amorphous Nb2O5, reaction Nb-O + H2 → Nb-H + H-O of one molecule with one Nb-O bond, at one 1.86 Å bond picked as typical, with the attacked Nb bonded to 6 O, and the leaving O to 2 Nb at an angle of 145° to the bond
functional: transition-state theory on r2SCAN+rVV10
remark: not checked against measurements; a learned potential made the glass; other bonds change too; the search is unsure in glasses with a metal; reducing the cations instead may be far more favourable; the attacked bond doesn't fully break; no tunnelling or back reaction
log10 of the rate constant in s⁻¹ (once the molecule is beside the bond, 400 °C): 1.2
log10 of the rate per bond in s⁻¹ (in equilibrium with the gas at 1 bar, 400 °C): -5.4
log10 of the rate constant in s⁻¹ (once the molecule is beside the bond, 900 °C): 5.7
log10 of the rate per bond in s⁻¹ (in equilibrium with the gas at 1 bar, 900 °C): -0.3

interstitial H in amorphous In-Ge oxide (In:Ge = 5:1), mean over sites, Fermi level at the conduction band minimum, against ½H2
functional: HSE06 (relaxed in HSE06)
remark: a learned potential made the glass; not checked against measurements
formation energy (charge +1): -1.12 eV
formation energy (charge -1, counting only the hydride at -1): 1.41 eV

hydrogen loss from adsorbed CCHCHCHCHC (CCHCHCHCHC* → CCHCHCCHC* + H*) on the Mo/Si-terminated (110) slab of tetragonal MoSi₂
functional: harmonic transition-state theory on optB88-vdW//rev-vdW-DF2
remark: the same calculation in rev-vdW-DF2 missed its lab check on barriers; the barrier may be too low, as DFT didn't follow the whole path
log10 of the forward rate constant in s⁻¹ (200 °C): 4.1
log10 of the forward rate constant in s⁻¹ (300 °C): 5.7
log10 of the forward rate constant in s⁻¹ (400 °C): 6.9
log10 of the backward rate constant in s⁻¹ (300 °C, per site at unit coverages): 5.2

HfO₂(1̄11) (monoclinic, hydroxylated, 2.3 terminal OH nm⁻² + 2.3 bridging OH nm⁻²), surface Hf atom (bonded to 6 O and H; 1.6 Å below the adsorbate-free surface's top heavy atom) beside the adsorbed product of the step O-SiH2(NEt2)* + H2O → O-SiH2(OH)* + HNEt2 (earlier: SiH2(NEt2)2 binds at O-H and loses NEt2 as HNEt2), areal coverage of 0.76 per square nanometer
functional: r2SCAN ΔSCF on r2SCAN+rVV10 geometries
remark: its lab check passed, but had no case like this; the product may have lower forms; less sure for a transition metal in a compound
core-level Hf 4f7/2 binding-energy shift (relative to the substrate's own line): 0.03 eV
initial-state part of the Hf 4f7/2 shift (relative to the substrate's own line): -0.06 eV
final-state (screening) part of the Hf 4f7/2 shift (relative to the substrate's own line): 0.09 eV

WF₆ adsorbate on a bare m-ZrO₂(001) slab, 0.93 intact molecules per nm²
functional: RPBE-D3//r2SCAN+rVV10
remark: not checked against measurements; the surface is metastable, as it has a lower form; at best metastable, as a reacted form is lower in r2SCAN+rVV10; a bond of the surface opens
adsorption energy (negative if bound): -2.02 eV

uncharged aqueous species [Cu(H₂PO₂)(H₂O)₂], distorted T-shaped, singlet, ligand bound by 1 O; ligand, in any protonation state: hypophosphite
functional: B3LYP-D4/C-PCM with no outer waters
bond length from Cu to the ligand's O: 1.912 Å
shortest bond length from Cu to water: 1.971 Å
longest bond length from Cu to water: 2.356 Å

polar orthorhombic (Pca21) Hf0.5Zr0.5O2 with Be on 3.12% of the cation sites and compensating vacancies on 1.56% of the O sites, (111) film at 0% biaxial strain, one quasi-random Zr16Hf15BeO63 cell, uniform polarization reversal with the polar and spacer layers swapping roles
functional: PBEsol
remark: the same calculation in r2SCAN+rVV10 missed its lab check; real films switch at far lower fields
intrinsic coercive field from the path's steepest slope (forward): 11.2 MV/cm
intrinsic coercive field from the path's steepest slope (backward): 10.6 MV/cm

bare θ-TaN(0001), ending in Ta, ordered monolayer of the amine C10H6F17N (R-NH2 → RNH2*, R = 1H,1H,2H,2H-perfluorodecyl)
functional: optB88-vdW on rev-vdW-DF2 geometries
remark: this kind of calculation missed its lab check
packing density with the lowest energy per molecule (out of 2.69, 3.36 and 3.84): 3.36 molecules/nm²